When Co2PdPt4 in I4mm, no. 107 (on the lattice of Co2PdNi4) is calculated with GGA-PBEsol, the calculated electronic band gap is 0.00 eV.
When yttrium oxytungstate (Y2WO6) in C2/m, no. 12 is calculated with GGA-PBEsol, the mean first-shell distance ⟨R⟩ for the Y site is 2.371 Å.
When tin dioxide (SnO2) in Fd-3m, no. 227 (-2.4% uniaxial strain along [110]) is calculated with r²SCAN, the strain energy per atom is 4.597 meV per atom and the σ_uniaxial (tensile > 0) is -3.897 GPa.
When PtCu2 in P-3m1, no. 164 is calculated with r²SCAN, the mean density of states in a window of roughly ±0.2 eV centred on EF is 0.341 states/eV per atom and the average band velocity magnitude at EF is 8.654 10⁵ m/s.
We ran vdW-DF on Mg5TeSe4 in Immm, no. 71 (+1% biaxial strain in the (100) plane) and found that its harmonic mean of the directional hole effective masses is 0.438 m0.
When C3H3BrN2O3 in P2_1/m, no. 11 is calculated with r²SCAN+D3(BJ), the heat of formation is -0.12 eV per atom.
When Ti2W3Ni in C2, no. 5 (at 8 GPa) is calculated with HSE12s, the calculated electronic band gap is 0.00 eV.
When Sc2GeTe in P-3m1, no. 164 is calculated with HSE (remark: doubtful: it includes the strain energy of another functional's geometry), the heat of formation is -1.03 eV per atom.
We ran GGA-PBEsol on InAl7As7Sb in Cm, no. 8 and found that its heat of formation is -0.36 eV per atom.
When CrAl2Mo2C5 in R3m, no. 160 is calculated with SevenNet-0 (machine-learned potential), the volume is 10.0 A^3/atom.
We ran HSE on Cr2Pd3Pt5 in Pm (spins alternating (001) planes) and found that its mean density of states in a window of roughly ±0.2 eV centred on EF is 0.684 states/eV per atom, its degree of spin polarisation around EF is -0.59 %, its largest atomic spin magnetic moment is 3.607 μ_B and its E − E(FM start) is -63.18 meV per Cr atom.
We ran DFT-LDA on cadmium titanate (CdTiO3) in Pmc2_1, no. 26 (remark: doubtful: it includes the strain energy of another functional's geometry) and found that its heat of formation is -2.54 eV per atom. In the lab, CdTiO3 (α) shows a formation enthalpy of -294.42 kcal/mol (298 K).
When ZnHg2SSe2 in Cmc2_1, no. 36 is calculated with PET-MAD-S 1.6 (machine-learned potential), the G_VRH is 17.92 GPa, the modulus of elasticity (Hill average) is 48.43 GPa, the Poisson's ratio νH in the Hill approximation is 0.351, the aggregate compressional wave velocity VP is 3.340 km/s, the aggregate shear-wave velocity VS is 1.599 km/s and the θD^el is 180.9 K.
We ran r²SCAN on Cu2HgTiS4 in I-42m, no. 121 (+1.5% uniaxial strain along [100]) (remark: doubtful: two programs disagree under PBEsol) and found that its harmonic mean of the directional hole effective masses is 1.078 m0.
We ran HSE03 on Cs3FeO4 in I4/mmm, no. 139 and found that its calculated electronic band gap is 0.86 eV.
When ZrCuF6 in Fm-3m, no. 225 (on the lattice of ZrAuF6) is calculated with GGA-PBEsol, the calculated electronic band gap is 0.00 eV.